Calculated properties

[r2SCAN+rVV10] amorphous phase of LaAlO3, reaction La-O + H2 → La-H + H-O of one molecule with one La-O bond, a single representative La–O bond, 2.5 Å, whose attacked La has 8 O nearest neighbours and whose leaving O has 1 Al and 3 La at angles of 92°, 98° and 104° to it, initial bare state (remark: a learned potential made the glass): Bader effective charge of the La being attacked = 2.16 e, q_Bader(leaving O) = -1.51 e
[r2SCAN+rVV10] AlN(10-10) surface passivated with one fluorine atom on every top-layer aluminum and one hydrogen atom on every top-layer nitrogen, etch step *Al + *NH + HF(g) + H2O(g) → *Al-F + *NH-H + H2O(g) (HF splitting its H-F bond over Al and NH, with H2O as the proton's relay), A_cell = 0.93 nm² (remark: the product has a lower form): bond length d_Al–F in the product for the bond formed in the reaction = 1.72 Å, bond length d_N–H in the product for the bond formed in the reaction = 1.04 Å
[rev-vdW-DF2] bare rutile GeO2(110), ordered monolayer of the phosphonic acid C10H6F17O3P (R-PO(OH)2 → RPO3H* + H*, R = 1H,1H,2H,2H-perfluorodecyl, H* on a surface anion), packing density 3.74 molecules/nm², 2 per supercell (remark: this kind of calculation missed its lab check; sensitive to the slab's thickness; such changes were mostly too negative; a proton has passed between the heads, so the equation gives their average form): WF shift vs. uncoated substrate (flat-band vacuum-level step) = -0.69 eV
[optB88-vdW//rev-vdW-DF2] elementary step AlH(CH3)2Cl* → Al(CH3)2Cl* + H* at the Al/Ru-terminated (110) surface of RuAl (remark: the same calculation in rev-vdW-DF2 missed its lab check; the saddle is mainly another motion than the bond's breaking; further bonds break past the saddle): intrinsic activation energy of the surface step, from the adsorbed reactant = 0.02 eV
[r2SCAN+rVV10] bare GaN(10-10), etch step *NH2 + *NH → *N + NH3(g) (NH3 forming from NH2 and a neighbouring NH; once the site has reacted with 3 HBr), 0.99 nm² cell: N-H distance at the transition state (a bond that the reaction forms) = 1.32 Å, nitrogen–hydrogen separation in the transition state for the bond that breaks = 1.43 Å, transition-state N-Ga bond length, shorter of the two bonds broken = 2.00 Å, N-Ga bond length at the saddle point, longer of two broken bonds = 2.74 Å, lower limit of the transition-state imaginary vibrational frequency = 1569 1/cm
[DFT-r2SCAN] corundum (Al2O3), (C_O + V_O) complex, spin-polarized, total moment 0 μB at charge state +2 and 1 μB at charge state +1, not the lowest-energy structure but a metastable one at charge state +2 (remark: a lower electronic state was found; one vibration describes it poorly; such values missed their lab check): S_HR in charge state +2, from the geometry of charge state +1 = 31, effective vibrational quantum ħΩ at charge +2 along the generalized coordinate Q between charge states +2 and +1 = 30 meV, S_HR in charge state +1, from the geometry of charge state +2 = 60, effective vibrational quantum ħΩ at charge +1 along the generalized coordinate Q between charge states +2 and +1 = 49 meV
[LAK on r2SCAN geometries] amorphous Ga-Zn mixed oxide with a molar Ga-to-Zn ratio of 1:5, Ga atom (with a share of the trapped electrons; neighbours O at 1.84, 1.86 and 1.95 Å; nearest metal Ga at 2.41 Å; 2.73 Å from the defect) at interstitial H (charge -1; as a hydroxyl; nearest metals Ga at 2.3 Å, Zn at 2.6 Å, Zn at 2.7 Å, Ga at 2.7 Å and Ga at 3.4 Å) (remark: such values missed their lab check; a learned potential made the glass; metals trap two of the electrons, and in HSE06 such forms are almost never as stable as charge +1; the sign means little, as η is near 1): C_Q(⁷¹Ga) = -24.5 MHz, η_Q = 0.84
[LAK on r2SCAN geometries] amorphous In-Ga oxide (In:Ga = 3:1), O atom (bonded to 4 In; 2.98 Å from the defect) at an O vacancy (charge 0; the missing O was bonded to 4 In; nearest metals In at 1.8 Å, In at 2.0 Å, In at 2.4 Å, In at 2.6 Å and In at 3.3 Å) (remark: such values missed their lab check; a learned potential made the glass; it may ionize in a larger cell): nuclear quadrupole coupling constant C_Q of ¹⁷O = -2.26 MHz
[PBEsol ΔSCF on r2SCAN+rVV10 geometries] silanol-terminated SiO2 (α-cristobalite, (101) face) with 4.9 single ≡Si–OH sites per nm², Ga atom (bonded to 4 Cl) of intact adsorbed Ga2Cl6, adsorbate coverage of 0.61 per nm² (remark: its lab check passed, but had no case like this; partly dissociated, with a bond stretched by over 18%; its calibration, in a metal, may not carry over): BE(Ga 2p3/2) relative to E_vac of the surface prior to adsorption (single-line experimental calibration) = 1124.50 eV
[LAK ΔSCF on r2SCAN geometries] Ga2O3 (amorphous), Ga atom (with a share of the trapped electrons; neighbours O at 1.89, 1.90 and 1.93 Å; nearest metal Ga at 2.52 Å; 4.05 Å from the defect) at an O vacancy holding one H (charge -1; as H on metal; the missing O was bonded to 3 Ga; nearest metals Ga at 2.0 Å, Ga at 2.0 Å, Ga at 2.6 Å, Ga at 2.7 Å and Ga at 3.0 Å) (remark: not checked against measurements; a learned potential made the glass; metals trap two of the electrons; without the cell's charged background, about 0.2 eV higher per unit of positive charge): Ga 2p BE shift vs. mean Ga BE of the defect-free film = -0.74 eV
[transition-state theory with Eckart tunneling on CCSD(T)//ωB97X-D3(BJ)] gas-phase ligand-exchange reaction SiF4 + SiCl(CH3)3 → SiClF3 + SiF(CH3)3 (remark: not checked against measurements): base-10 logarithm of the limiting high-pressure rate constant k_∞ in cm³ molecule⁻¹ s⁻¹ at 100 °C = -38.7, base-10 logarithm of the limiting high-pressure rate constant k_∞ in cm³ molecule⁻¹ s⁻¹ at 200 °C = -33.6, base-10 logarithm of the limiting high-pressure rate constant k_∞ in cm³ molecule⁻¹ s⁻¹ at 300 °C = -30.2, base-10 logarithm of the limiting high-pressure rate constant k_∞ in cm³ molecule⁻¹ s⁻¹ at 400 °C = -27.8
[DD-RSH-CAM] ZnInGaO4 in R3m, #160, Au_i defect (remark: a further charge may be stable; a lower state may be missing; the guest may have taken a host atom's site; this method missed its lab check): maximum stable charge state, q_max = 3 e
[r2SCAN ΔSCF on r2SCAN+rVV10 geometries] TiN(100) (clean surface), I atom (bonded to Ti of the surface; one of 4 alike) of intact adsorbed SiI4, adsorbate coverage of 0.86 per nm² (remark: not checked against measurements; partly dissociated, with a bond stretched by over 18%; at best metastable, as a reacted form is lower): I 3d5/2 binding energy shift relative to I bonded to Si in gas-phase SiI4 (work function of the adsorbate-free surface added) = -4.75 eV, I 3d5/2 BE shift, initial-state part (adsorbate-free surface WF added, reference: I bonded to Si in gas-phase SiI4) = -2.49 eV, electronic relaxation part of the work-function-corrected iodine 3d5/2 XPS shift vs. I attached to Si in SiI4 vapour (Φ of the adsorbate-free surface added) = -2.26 eV
[DFT-HSE06] h-BN in P63/mmc, B on N's site, at the measured lattice, charge -1, spin 1/2, about C3v symmetry, nucleus: N with 3 B at 1.42 to 1.46 Å, 2.61 Å from the atom with the most spin, mean of 6 alike: isotropic ¹⁴N hfcc = -0.47 MHz, dipolar hyperfine coupling T of ¹⁴N (A∥ = A_iso + 2T) = 0.52 MHz, ¹⁴N nuclear quadrupole coupling constant = -0.71 MHz, quadrupolar asymmetry parameter η_Q = 0.42, Voronoi spin population of the atom = 0.011 electrons, N_p↑ − N_p↓ in the atom's PAW sphere = 0.005 electrons
[RPBE//r2SCAN+rVV10] 4H-SiC(000-1), with one H on each top C atom, etch step (*Si)3CH + Cl(g) → (*Si)3C• + HCl(g) (Cl• taking H), 0.98 nm² cell (remark: not checked against measurements; on the hexagonally stacked one of this polytype's two terraces; without the halogen atom's spin-orbit coupling): ΔE_rxn (separated reactants → separated products) = -0.24 eV
[HSE06 on r2SCAN geometries] amorphous phase of In-Ga-Zn-O with 1:1:2 cation stoichiometry, Zn atom (bonded to 4 O at 1.90 to 2.07 Å), pristine, quenched model 8 (remark: such values missed their lab check; a learned potential made the glass): electric quadrupole interaction constant C_Q(⁶⁷Zn) = 23.8 MHz